formula	symmetry	method	result
CeTeS	Pnma	r²SCAN+rVV10	nearest neighbours (Ce–S) 2.80 Å; nearest neighbours (Ce–Te) 3.24 Å
rubidium sodium tin fluoride RbNa<sub>2</sub>SnF<sub>8</sub>	P2/m	DFT-r2SCAN	nearest neighbours (F–F) 1.95 Å; nearest neighbours (Sn–F) 1.97 Å; nearest neighbours (Na–F) 2.24 Å; nearest neighbours (Rb–F) 2.79 Å
radium cobalt americium sulfide RaCoAm<sub>2</sub>S<sub>5</sub>	I4/mcm	DFT-r2SCAN	nearest neighbours (Co–S) 2.25 Å; nearest neighbours (Am–S) 2.80 Å; nearest neighbours (Ra–S) 3.38 Å
C16H18N4O4	P-1	r²SCAN+rVV10	nearest neighbours (H–O) 1.03 Å; nearest neighbours (C–H) 1.08 Å; nearest neighbours (C–O) 1.22 Å; nearest neighbours (N–N) 1.26 Å; nearest neighbours (C–N) 1.33 Å; nearest neighbours (C–C) 1.38 Å